Simulation summary

Formula & Space group & System & Theory & Surface energy per unit area [J m-2] \\
\hline
LaCu$_2$Sn$_2$ & P4/nmm & (1 0 0) surface, film thickness 6.7 Å & DFT (PBEsol) & 1.12 \\
Nb$_2$BP & P6$_3$/mmc & (11-20) surface, film thickness 8.4 Å & DFT (PBE) & 2.84 \\
TaMnGe$_4$ & C2/m & (1 0 0) surface, film thickness 12.2 Å & PET-OMat-S (machine-learned potential) & 0.82 \\
VNbC$_2$ & R-3m & (10-10) surface, film thickness 4.4 Å & DFT (PBE) & 3.34 \\